crystal & space group & functional & density of states within about 0.4 eV of the Fermi energy [states/eV per atom] \\
\hline
TaGeTe$_4$ & Cmc2$_1$, #36 & r2SCAN & 0.375 \\